Simulation summary

DFT-r2SCAN gives a neutral cobalt antisite on the silver site (next to 6 Ag, 3 Co and 3 Cu) in rhombohedral Co2Ag2Cu (R3m) (35-atom cell, from the pure elements) a formation energy of 0.18 eV.
TASK gives a (010)-oriented orthorhombic Mg2GeO4 surface (Pbam) (9.0 Å film) an electron affinity of 1.25 eV.
MACE-MPA-0 (machine-learned potential) predicts that a neutral Pd vacancy (site 5 of 7) in Pd13In3 (Amm2) (32-atom cell, Pd-rich) has a formation energy of 1.19 eV.
DFT (LDA) predicts that a (10-10) film of Zr6CO2 (about 15 Å thick (on the ordered crystal's own axes), with Se for the outermost O) has a density of states within about 0.2 eV of the Fermi level of 0.857 states/eV per atom.
DFT-r2SCAN gives a (100)-oriented tetragonal CaCo2Sn2 surface (I4/mmm) (6.3 Å film) a density of states within about 0.2 eV of the Fermi level of 0.638 states/eV per atom, a spin polarisation near the Fermi level of -6.23 % and a largest spin moment on one atom of 1.898 μB.
DFT-r2SCAN gives the (101) surface of Mg3Ge2 (P43212) (9.9 Å film) a work function of 3.90 eV.
DFT-PBEsol gives a (110)-oriented tetragonal MoCo3Al2 surface (P4/mmm) (7.7 Å film) a work function of 4.80 eV.
GAM predicts that orthorhombic RuInPb (Imma) has a density of states within about 0.4 eV of the Fermi level of 0.757 states/eV per atom.
DFT-PBEsol gives triclinic NaInP (P-1) a bulk modulus of 34 GPa.
DFT-r2SCAN gives Mg substituting for Ag (next to 12 Ag) in NiAg7 (Fm-3m) (1 in 28) a substitution energy of -0.55 eV.
HISS gives a (100)-oriented tetragonal ordered ZnSe0.2Te0.8 surface (I-4m2) (6.4 Å film) a calculated band gap of 2.64 eV.
vdW-DF-cx gives tetragonal CdInGaSiAs4 (I-4) a volume of 25.3 Å³ per atom.
MACE-MPA-0 (machine-learned potential) predicts that half-Heusler NbCoGe has a longitudinal speed of sound in a polycrystal of 6.164 km/s, a transverse speed of sound in a polycrystal of 3.167 km/s and an elastic Debye temperature of 421.2 K.
r²SCAN+D3(BJ)-ATM predicts that a ruthenium-on-hafnium substitution (15-fold site) in orthorhombic Hf3AlN (Cmcm) (1 in 18) has a density of states within about 0.4 eV of the Fermi level of 0.455 states/eV per atom.
DFT-r2SCAN gives calcite-type MnCO3 a calculated widest gap near the Fermi level of 3.405 eV and a calculated gap between filled and empty levels of 3.405 eV.
rMS-RPBEl predicts that a titanium-on-chromium substitution in tetragonal Ta2CrB2 (P4/mbm) (1 in 6) (remark: doubtful: it includes the strain energy of another functional's geometry) has a substitution energy of 0.22 eV.
DFT-r2SCAN gives monoclinic CdHgZn2Se4 (Pm) a bulk modulus of 56 GPa.
HISS predicts that a (010)-oriented monoclinic LaNiO3 surface (C2/c) (10.9 Å film) has a net magnetic moment of 0.20 μB per atom.
DFT-r2SCAN gives a phosphorus-on-nitrogen substitution (site 5 of 6) in monoclinic TaMo7N8 (Cm) (1 in 16) a substitution energy of 2.18 eV.
DFT-PBEsol gives tetragonal BaAu3Si (P4/nmm) a volume of 22.3 Å³ per atom.
DFT-r2SCAN predicts that triclinic Ti2Ta2C3 (P-1) has a lattice constant a of 3.117 Å, a lattice constant b of 5.325 Å and a lattice constant c of 5.414 Å.
OFR2 gives NiRe2O8 (P-3m1) a largest spin moment on one atom of 1.622 μB.
DFT-r2SCAN predicts that Ta substituting for Nb (14-fold site) in Nb6CP2 (C2/m) (1 in 18) has a lattice constant a of 10.46 Å, a lattice constant b of 3.345 Å, a lattice constant c of 7.814 Å, a mean distance from the doped site to its nearest neighbour of 2.184 Å and a change in volume per atom of -0.069 %.
DFT-PBEsol predicts that a (101)-oriented tetragonal HfO2 surface (P42/nmc) (14.6 Å film) has a surface energy of 1.24 J/m².
DFT-r2SCAN gives hexagonal Cr5Ge3C (P63/mcm) a density of states within about 0.4 eV of the Fermi level of 0.589 states/eV per atom, a spin polarisation near the Fermi level of 20.88 % and a largest spin moment on one atom of 2.307 μB.
DFT-r2SCAN gives LaCuO2 (P63/mmc) a lattice constant a of 3.843 Å and a lattice constant c of 11.30 Å.
DFT-PBEsol gives trigonal TiB2 (P-3m1) a density of states within about 0.4 eV of the Fermi level of 0.134 states/eV per atom.
DFT-PBEsol predicts that Al substituting for Si in Ti3SiO8 (P2/m) (1 in 4) has a calculated widest gap near the Fermi level of 1.637 eV and a calculated gap between filled and empty levels of 0.000 eV.
DFT-HSE06 gives the (11-20) surface of Zr2TaMoC4 (R3m) (6.4 Å film) a density of states within about 0.2 eV of the Fermi level of 0.299 states/eV per atom.
HSEsol gives a neutral nickel vacancy defect (site 1 of 3) in orthorhombic CrRh2Ni5 (Pbam) (32-atom cell) (remark: doubtful: the cells may be in different spin or electronic states, so their differences needn't come from the stated change) a net spin moment of the cell of 34 μB.
SCAN+rVV10 gives a sulfur-on-oxygen substitution in 2H-AgAlO2 (25% S) a calculated gap between filled and empty levels of 0.000 eV.
DFT-r2SCAN predicts that a titanium-on-tungsten substitution in orthorhombic HfTaW2Si2 (Fmm2) (12.5% Ti) has a density of states within about 0.4 eV of the Fermi level of 0.615 states/eV per atom.